DFT results

bare Cu(111) surface, ordered monolayer of the alcohol C18H38O (R-OH → RO* + ½ H2, R = octadecyl) | r2SCAN+rVV10 on rev-vdW-DF2 geometries (remark: not checked against measurements; a small difference, which magnifies errors) | reaction energy per additional molecule as coverage goes from 3.64 to 4.55 nm⁻² (negative if favourable): -1.9 eV | reaction energy per additional molecule as coverage goes from 4.55 to 5.21 nm⁻² (negative if favourable): -1.0 eV